Calculated properties

According to DFT-r2SCAN, HfNbAlC [P$\bar{3}$m1] (+1.5% uniaxial strain along [0001]) has a mean transverse strain of -0.340 %.

At the DFT-PBEsol level, W$_{3}$MoO$_{12}$ [P4] (+1% uniaxial strain along [001]) shows a mean transverse strain of -0.176 %.

According to DFT (LDA), In5Bi3 [I4/mcm] (-3% uniaxial strain along [110]) has a mean transverse strain of 1.375 %.

According to DFT-PBEsol, Ba3In2O6 [I4/mmm] (+2.4% uniaxial strain along [001]) has a mean transverse strain of -0.549 %.

At the DFT-PBE level, InGa$_{6}$Sb$_{7}$ [R3m] (+2% uniaxial strain along [11-20]) shows a mean transverse strain of -0.493 %.

According to DFT-r2SCAN, Sr2ZrTiO6 [I4/m] (+0.5% uniaxial strain along [001]) has a mean transverse strain of -0.144 %.

At the DFT (LDA) level, Cd$_{8}$S$_{7}$Se [P3m1] (+3% uniaxial strain along [1-100]) shows a mean transverse strain of -1.102 %.

According to DFT-r2SCAN, ZrVC$_{2}$ [C2/m] (+1.6% uniaxial strain along [100]) has a mean transverse strain of -0.496 %.

According to DFT-PBEsol, CsPbBr$_{2}$I [P4/mmm] (+0.8% uniaxial strain along [110]) has a mean transverse strain of -0.286 %.

At the DFT-PBEsol level, CoPtNi [P3m1] (+0.75% uniaxial strain along [11-20]) shows a mean transverse strain of -0.216 %.

According to DFT-PBE, Nb2WCN2 [P3m1] (uniaxially strained by -1.6% along [0001]) has a mean transverse strain of 0.296 %.

At the DFT-PBEsol level, TaNbCo$_{6}$ [P$\bar{6}$m2] (+1.2% uniaxial strain along [0001]) shows a mean transverse strain of -0.293 %.

According to DFT-PBE, Cs4BiTaF12 [P-3m1] (-2% uniaxial strain along [1-100]) has a mean transverse strain of 0.675 %.

At the DFT-r2SCAN level, NbMoN$_{2}$ [P$\bar{3}$m1] (-3% uniaxial strain along [0001]) shows a mean transverse strain of 0.845 %.

According to DFT-PBEsol, ZnGeN$_{2}$ [R3m] (-1% uniaxial strain along [0001]) has a mean transverse strain of 0.215 %.

According to DFT-PBE, GaAlN$_{2}$ [P3m1] (+2.4% uniaxial strain along [1-100]) has a mean transverse strain of -0.542 %.

At the DFT-PBE level, CoNiAs2 [P-3m1] (-0.8% uniaxial strain along [11-20]) shows a mean transverse strain of 0.285 %.

At the PBE+D3(BJ) level, TiS$_{2}$ [P$\bar{3}$m1] (-2.4% uniaxial strain along [1-100]) shows a mean transverse strain of 0.440 %.

According to DFT-PBEsol, Ru3Ir2Co [P-3m1] (-1.5% uniaxial strain along [0001]) has a mean transverse strain of 0.276 %.

According to DFT-PBE, wurtzite ZnO [P63mc] (-1.6% uniaxial strain along [1-100]) has a mean transverse strain of 0.557 %.

According to rev-vdW-DF2, NbW2Mo3S6Se6 [P-62m] (+1.5% uniaxial strain along [0001]) has a mean transverse strain of -0.069 %.

According to DFT-PBEsol, wurtzite ZnS [P6$_{3}$mc] (+2.25% uniaxial strain along [0001]) has a mean transverse strain of -0.535 %.

According to DFT-PBE, rhombohedral Al$_{4}$C$_{3}$ (+1% uniaxial strain along [0001]) has a mean transverse strain of -0.118 %.

At the DFT-PBE level, NbTaP2 [P-6m2] (-3% uniaxial strain along [1-100]) shows a mean transverse strain of 0.800 %.